polar Pca2₁ Hf0.5Zr0.5O2 with anion-site N at 3.12% and charge-compensating O vacancies at 1.56% of the O sites, in-plane cell vectors of the polar phase's (111) plane scaled by -2% biaxial strain, own orientation of lowest energy, one special quasi-random Hf16Zr16O61N2 cell
functional: HSE06 on r2SCAN+rVV10 geometries
remark: not checked against measurements
theoretical band gap (counting any defect levels): 4.66 eV

initial complex formed between CuI and H2O in the gas phase before the oxidative-addition step that yields CuH(OH)I, spin-zero state
functional: PBE0-D3(BJ)//ωB97X-D3(BJ)
remark: not checked against measurements
relative enthalpy ΔH at 298 K (isolated reactants taken as zero): -95.3 kJ/mol

freestanding (110)-oriented rutile TiO2 (P42/mnm) film 6 cation layers thick, Ga-doped on Ti sites in a 2×1 cell, 2 Ga and 1 O vacancy per 38 Å² cell, bare, dopants in the outermost cation layer
functional: one-shot HSE06 on r2SCAN+rVV10 orbitals and geometries
remark: not checked against measurements; the k-mesh can miss a band edge
IP (surface near the dopants): 7.98 eV
ionisation potential of the surface furthest from the dopants: 8.32 eV

hydroxylated α-Al2O3 (0001) with a bridging OH density of 15.3 nm⁻², reaction O-H* + O-B(OH)2* → (O)2B(OH)* + H2O (condensation; following O-H* + BCl3 → O-BCl2* + HCl and then O-BCl2* + H2O → O-BCl(OH)* + HCl and then O-BCl(OH)* + H2O → O-B(OH)2* + HCl; the grafted B is bonded to one O of the surface), cell area 1.37 nm²
functional: rev-vdW-DF2//r2SCAN+rVV10
remark: not checked against measurements
E_a: 1.64 eV
E_a,rev (from adsorbed products): 0.37 eV

gas-phase dissociation Mo(C2Me2)(CO)5 → Mo(C2Me2)(CO)4 + CO, C2Me2: 2-butyne
functional: PBE0-D3(BJ)//ωB97X-D3(BJ)
remark: not checked against measurements
BDE at 0 K: 0.98 eV

BPSG with an atomic ratio B:P:Si = 3:2:14 (modeled as Si28B6P4O75), reaction B-O + H2S → B-SH + H-O of one molecule with one B-O bond, at one B–O bond, 1.37 Å long, picked to give a low transition state, the attacked B bound to 3 O and the leaving O bound to 1 B and 1 Si at 127° to the bond, taken at the TS
functional: r2SCAN+rVV10
remark: the glass is a bond-switching model
net Bader charge of the boron atom under attack: 2.30 e
net atomic charge of the leaving O from Bader analysis: -1.52 e
q_Bader(S of the molecule): -0.38 e
Bader charge q(H) of the transferred atom: 0.46 e

a-InZnO (In:Zn = 2:1), O atom (bonded to 3 In and 1 Zn; 3.97 Å from the defect) at an O vacancy holding one H (charge +1; as H on metal; the missing O was bonded to 3 In and 1 Zn; nearest metals In at 1.9 Å, In at 2.3 Å, In at 2.3 Å, Zn at 2.7 Å and In at 3.3 Å)
functional: LAK on r2SCAN geometries
remark: such values missed their lab check; a learned potential made the glass; the sign means little, as η is near 1
¹⁷O quadrupolar coupling constant C_Q: 1.92 MHz

amorphous In-Ga-Zn-O (In:Ga:Zn = 4:1:1), O atom (bonded to 3 In at 2.01 to 2.29 Å), defect-free quenched configuration #7
functional: r2SCAN with semicore states
remark: such values missed their lab check; a learned potential made the glass
¹⁷O quadrupolar coupling constant C_Q: 5.35 MHz